According to r2SCAN ΔSCF on r2SCAN+rVV10 geometries, a surface Ta atom (bonded to 5 N, and to C of the adsorbate; 0.6 Å below the adsorbate-free surface's top heavy atom; one of 2 alike) beside intact adsorbed hexafluoroacetylacetone (enol) on clean (100) facet of the cubic polymorph of TaN (distorted structure) (0.65 nm⁻² coverage) (remark: its lab check passed, but had no case like this; the thin slab distorts; the surface is metastable, as it has a lower form; the slab is probably too thin, so it may be 0.4 eV off) has a Ta 4f7/2 relative binding energy (substrate line set to zero) of -0.21 eV, an initial-state component of the Ta 4f7/2 binding energy shift with respect to the substrate line of -0.30 eV and a ΔBE_final(Ta 4f7/2) vs. substrate peak of 0.09 eV.